ωB97M-V/SMD//B3LYP-D4 run on the third transition state in the aqueous cleavage of the Si-Sn bond of SiF3-SnH3 (a cluster model of SiGeSn) by HF2⁻, 3 further explicit waters, etchant at 1 mol/L, associative path; at this point: Si-Sn breaks finished: Si-Sn Wiberg bond order (bond to the leaving group) = 0.18, intrinsic atomic orbital charge on the central Si = 2.03 e, intrinsic atomic orbital charge on the leaving Sn = -0.12 e
HSE06 on r²SCAN geometries run on SiC (space group F-43m), slip by 1/2[1-10] on (111), in the shuffle set, with 10×10²⁰ free holes per cm³ (remark: not checked against measurements) finished: unstable stacking fault energy (also relaxed sideways) = 3720 mJ/m²
r²SCAN + T-matrix and Boltzmann transport run on AlN, Si at an interstitial site (Si(i)), charge +4, no free-carrier scattering, 1e20 defects/cm³, averaged over directions (remark: this method missed its lab check on dopants that give free carriers; the defect's scattering is probably a little low; rough, as an atom is too loosely held to be harmonic) finished: lattice thermal conductivity at 300 K (free paths limited by boundaries to 20 nm) = 22.9 W/(m K), lattice thermal conductivity at 300 K (free paths limited by boundaries to 100 nm) = 41.8 W/(m K), lattice thermal conductivity at 300 K (free paths limited by boundaries to 1000 nm) = 67.3 W/(m K)
r2SCAN run on amorphous In-Zn oxide (In:Zn = 1:1), O atom (neighbours Zn at 2.02 Å (which has 4 O), In at 2.08 Å (5 O), In at 2.12 Å (5 O), In at 2.32 Å (6 O); 2.94 Å from the defect) at an O vacancy holding one H (charge +1; as H on metal; the missing O was bonded to 4 In; nearest metals In at 2.1 Å, In at 2.2 Å, In at 2.8 Å, Zn at 3.2 Å and In at 3.2 Å) (remark: such values missed their lab check; a learned potential made the glass; includes a lasting rearrangement of the glass) finished: quadrupole coupling C_Q of ¹⁷O = -2.39 MHz, field-gradient asymmetry η = 0.58
HISS run on near-interfacial O_i defect in an a-Al2O3/a-InGaZnO4 stack, 1.5 Å into the amorphous InGaZnO4 from interface 1, bonded to 1 O at charge +2, bonded to 1 Al + 1 Ga at charge -2 (remark: one site in one model; a metastable level in HSE06; includes a wider rearrangement of the stack; not converged with the cell's size; the same calculation in HSE06 missed its lab check) finished: transition level above valence band of amorphous InGaZnO4 (+1/0) = 2.43 eV
BEEF-vdW on rev-vdW-DF2 geometries run on bare Cu2O(111), ordered monolayer of the amine C6H7N (R-NH2 → RNH2*, R = phenyl), 3.23 molecules per nm², 1 per cell (remark: not checked against measurements; a non-stoichiometric surface may be more stable; includes a rearrangement of the surface) finished: reaction energy per molecule (from the uncoated surface and the gas, negative if favourable) = -1.39 eV
scalar-relativistic r²SCAN run on isolated neutral C–Co diatomic system, lowest electronic state found, positive if the Co end is positive finished: dipole moment (0.1 Å apart) = -0.18 D, dipole moment (0.125 Å apart) = -0.01 D, dipole moment (0.15 Å apart) = 0.24 D, dipole moment (0.2 Å apart) = 0.57 D, dipole moment (0.25 Å apart) = -1.71 D, dipole moment (0.3 Å apart) = -2.07 D
HISS run on an O vacancy near the interface of amorphous ZrO2 on amorphous Al2O3, 3.1 Å into the amorphous Al2O3 from interface 2, at a site bonded to 3 Al (remark: one site in one model; a metastable level in HSE06; the defect moves or rebonds away from this site; not converged with the cell's size; a lower structure may be missing; the same calculation in HSE06 missed its lab check) finished: transition level above valence band of amorphous ZrO2 (+2/+1) = 5.53 eV